Simulation summary

We ran PBEsol on HSE06 geometries on Co on Ga's site in wurtzite GaN [P63mc] (charge -1, spin 3/2, about C3v symmetry, nucleus: Ga with 4 N at 1.92 to 1.96 Å, 3.16 Å from the atom with the most spin, mean of 3 alike) (remark: the isotropic part lacks core polarization) and found that its isotropic hf interaction constant a of ⁶⁹Ga is 2.35 MHz and its dipolar hyperfine coupling T(⁶⁹Ga) (A∥ = A$_{iso}$ + 2T) is 0.52 MHz.